DFT results

optB86b-vdW predicts that WRhPtNi [I-4m2] has a formation energy of -0.26 eV/atom.